clean TiN (100) facet, reaction Zr(NMe2)4 → C8H23N4Zr* + H* (by C-H scission, on the surface's metal atoms; Zr(NMe2)4 = tetrakis(dimethylamido)zirconium), slab cell with a surface area of 1.16 nm² by r2SCAN+rVV10 (remark: crowded by its periodic images) → Bader charge of the reacting Ti atom at the transition state 1.80 e, Bader charge of the reacting C atom at the transition state 0.16 e, Bader charge of the reacting H atom at the transition state -0.33 e